Task: estimate the PET-OMat-S (machine-learned potential) result for Mg6S4SeTe (space group #8) (remark: without LO-TO splitting).
Answer: highest optical phonon frequency at Γ 359 1/cm